## Mg2Sc3Ni3 in P63/mcm
PBEsol results
density of electronic states g(E) within roughly 0.4 eV on either side of the Fermi level: 0.798 states/eV per atom

## Cr2Co in I4/mmm, (101) surface, 9.4 Å film
HSE12 results
remark: doubtful
WF: 4.69 eV

## TiPdNiAu in I-4m2, (100) surface, 9.6 Å film
HSE06 results
WF: 4.43 eV

## Ni₇Ti₆ in R3̄m, rhombohedral
r2SCAN results
computed band gap: 0.00 eV

## (0001) Pd₃Pt₃Mo surface in P6₃/m, hexagonal, 11.2 Å slab
vdW-DF-cx results
WF: 5.36 eV

## (010) AgSr₅O₆ surface in C2/m, monoclinic, 10.5 Å slab
r²SCAN+D4 results
density of electronic states g(E) within roughly 0.2 eV on either side of the Fermi level: 0.395 states/eV per atom

## CdPt₂Ca₂ in Immm, orthorhombic
r²SCAN+SOC results
density of electronic states g(E) within roughly 0.2 eV on either side of the Fermi level: 0.394 states/eV per atom

## B4AlSb2PAs2 in Imm2
PET-MAD-S 1.6 (machine-learned potential) results
volume per atom: 16.7 Å³/atom